| Crystal | Space group | System | Method | Electronic permittivity, as AMSET was given it |
|---|---|---|---|---|
| CaAg2Te2 | P-3m1 | - | perturbation theory (r²SCAN) | 8.0 |
| Sb$_2$TeSe$_2$ | R-3m, no. 166 | - | perturbation theory (r²SCAN) | 27.1 |
| Ta$_2$Ni$_3$Se$_8$ | Pbam, no. 55 | - | perturbation theory (r²SCAN) | 14.5 |
| chalcopyrite cadmium germanium phosphide | - | - | perturbation theory (r²SCAN) | 10.7 |
| Cu$_2$Ga$_2$Se$_3$S | C2, no. 5 | - | perturbation theory (r²SCAN) | 8.8 |
| BeAl$_2$SiN$_4$ | Pc, no. 7 | temperature: 900, bands: hse06, carriers: holes, doping: 19 | perturbation theory (r²SCAN) | 4.2 |
| Cu$_2$BeGeSe$_4$ | I-4, no. 82 | temperature: 600, bands: hse06, carriers: electrons, doping: 19 | perturbation theory (r²SCAN) | 10.4 |
| Ga$_2$GeTe | I-42d, no. 122 | - | perturbation theory (r²SCAN) | 13.6 |